RPBE on r2SCAN+rVV10 geometries run on shorted metal-ferroelectric-metal structure of Pca2_1 HfO2(001) with Rh(111) as top and bottom electrodes, 8 cation planes thick, fcc Rh strained to fit the film, abrupt single-domain model, polarization counted from cubic fluorite (remark: the same calculation in r2SCAN+rVV10 missed its lab check; the electrode is strained by up to 5.8%; includes any change in the interface's bonding) finished: switching-induced shift of the electron injection barrier (P away from minus toward the electrode) = -0.68 eV
RPBE on r2SCAN+rVV10 geometries run on a shorted capacitor of polar (Pca21) ZrO2 (001) between Si-ended NiSi2(001) electrodes, 8 cation planes thick, fluorite-type NiSi2 strained to fit the film, abrupt single-domain model, polarization counted from cubic fluorite (remark: the same calculation in r2SCAN+rVV10 missed its lab check; the electrode is strained by up to 5.8%; an electrode reconstructed; includes any change in the interface's bonding) finished: switching-induced shift of the electron injection barrier (P away from minus toward the electrode) = 0.01 eV
r2SCAN+rVV10 run on ferroelectric t-PbZr0.5Ti0.5O3(001) (P4mm) between (001)-oriented rhodium plates with no voltage across them, 17 cation planes thick, ending in (Zr,Ti)O2, ordered alloy, fcc Rh strained to fit the film, abrupt single-domain model (remark: this method missed its lab check; the electrode is strained by up to 6.0%; includes any change in the interface's bonding) finished: switching-induced shift of the electron injection barrier (P away from minus toward the electrode) = 0.98 eV, λ_eff of the electrode/film interface = 0.057 angstrom
r2SCAN+rVV10 run on shorted FeCAP made of (001)-oriented Pca21 Hf0.5Zr0.5O2 and (100)-oriented, oxygen-terminated RuO2 electrodes, 8 cation planes thick, ordered alloy, rutile RuO2 strained to fit the film, abrupt single-domain model, polarization counted from cubic fluorite, with 1/2 O added for each outermost cation at its top interface, at the top electrode (remark: this method missed its lab check; sensitive to spin; includes any change in the interface's bonding) finished: switching-induced shift of the electron injection barrier (P away from minus toward the electrode) = 0.04 eV, λ_eff of the electrode/film interface = 0.004 angstrom
PBEsol on r2SCAN+rVV10 geometries run on a shorted capacitor of polar (Pca21) Hf0.5Zr0.5O2 (111) between Pt(111) electrodes, 6 cation planes thick, ordered alloy, fcc Pt strained to fit the film, abrupt single-domain model, polarization counted from cubic fluorite, with 1 O removed for each outermost cation at its top interface, at the bottom electrode (remark: the same calculation in r2SCAN+rVV10 missed its lab check; an electrode reconstructed; includes any change in the interface's bonding) finished: switching-induced shift of the electron injection barrier (P away from minus toward the electrode) = -0.17 eV
r2SCAN+rVV10 run on shorted metal-ferroelectric-metal structure of Pca2_1 Hf0.5Zr0.5O2(001) with W(110) as top and bottom electrodes, 8 cation planes thick, ordered alloy, bcc W strained to fit the film, abrupt single-domain model, polarization counted from cubic fluorite, with Sr in place of all the outermost cations and 1 O removed for each outermost cation at its top interface, at the top electrode (remark: this method missed its lab check; includes any change in the interface's bonding) finished: switching-induced shift of the electron injection barrier (P away from minus toward the electrode) = -1.53 eV, λ_eff of the electrode/film interface = -0.102 angstrom
r2SCAN+rVV10 run on shorted metal-ferroelectric-metal structure of Pca2_1 ZrO2(001) with W(110) as top and bottom electrodes, 10 cation planes thick, bcc W strained to fit the film, abrupt single-domain model, polarization counted from cubic fluorite (remark: this method missed its lab check; includes any change in the interface's bonding) finished: switching-induced shift of the electron injection barrier (P away from minus toward the electrode) = -0.29 eV, λ_eff of the electrode/film interface = -0.023 angstrom
spin-polarized r2SCAN+rVV10 on geometries relaxed without spin run on shorted parallel-plate capacitor made of (0001)-oriented WZ Al0.86Sc0.14N and (111)-oriented, vanadium-terminated VN electrodes, 8 cation planes thick, ordered alloy with zigzag chains of the rarer cation, rock-salt VN strained to fit the film, abrupt single-domain model (remark: the same calculation in r2SCAN+rVV10 missed its lab check; includes any change in the interface's bonding) finished: switching-induced shift of the electron injection barrier (P away from minus toward the electrode) = -1.02 eV
spin-polarized r2SCAN+rVV10 on geometries relaxed without spin run on shorted FeCAP made of (001)-oriented Pca21 Hf0.5Zr0.5O2 and (111)-oriented, titanium-terminated TiN electrodes, 8 cation planes thick, ordered alloy, rock-salt TiN strained to fit the film, abrupt single-domain model, polarization counted from cubic fluorite, with Y in place of all the outermost cations and 1/2 O removed for each outermost cation at its top interface, at the top electrode (remark: the same calculation in r2SCAN+rVV10 missed its lab check; includes any change in the interface's bonding) finished: switching-induced shift of the electron injection barrier (P away from minus toward the electrode) = 1.31 eV
PBEsol on r2SCAN+rVV10 geometries run on shorted parallel-plate capacitor made of (0001)-oriented WZ Al0.67Sc0.33N and (111)-oriented, titanium-terminated TiN electrodes, 8 cation planes thick, ordered alloy with zigzag chains of the rarer cation, rock-salt TiN strained to fit the film, abrupt single-domain model, with Al in place of all the outermost cations at its top interface, at the top electrode (remark: the same calculation in r2SCAN+rVV10 missed its lab check; the electrode is strained by up to 5.6%; includes any change in the interface's bonding) finished: switching-induced shift of the electron injection barrier (P away from minus toward the electrode) = -0.89 eV
RPBE on r2SCAN+rVV10 geometries run on a shorted capacitor of wurtzite AlN (0001) between Ni(001) electrodes, 8 cation planes thick, fcc Ni strained to fit the film, abrupt single-domain model (remark: the same calculation in r2SCAN+rVV10 missed its lab check; the electrode is strained by up to 5.8%; includes any change in the interface's bonding) finished: switching-induced shift of the electron injection barrier (P away from minus toward the electrode) = -0.12 eV
RPBE on r2SCAN+rVV10 geometries run on a shorted capacitor of tetragonal (P4mm) PbZr0.5Ti0.5O3 (001) between Ir-ended IrAl(001) electrodes, 17 cation planes thick, ending in PbO, ordered alloy, CsCl-type IrAl strained to fit the film, abrupt single-domain model (remark: the same calculation in r2SCAN+rVV10 missed its lab check; the electrode is strained by up to 5.7%; includes any change in the interface's bonding) finished: switching-induced shift of the electron injection barrier (P away from minus toward the electrode) = -0.07 eV